Computed values

We ran mBJ on the magnesium cadmium sulfide MgCd$_3$S$_4$ (R3m) and found that its mean electron effective mass is 0.28 m_e.
When Bi2Se2Te (R3m) is calculated with PET-OMAD-S+D3(BJ) (machine-learned potential), the shear modulus (Hill average) is 20.80 GPa, the Young's modulus (Hill average) is 54.23 GPa, the energy relative to the Pm structure is -30.27 meV/atom and the Poisson's ratio (Hill average) is 0.304.
When the iron arsenide Fe$_3$As (Pm$\bar{3}$n) is calculated with hybrid DFT (HSE06), the net magnetic moment is 2.2 μB/atom.
We ran DFT (r2SCAN) on Y2Hf3ScRh6 (I4mm) and found that its theoretical band gap is 0.0 eV.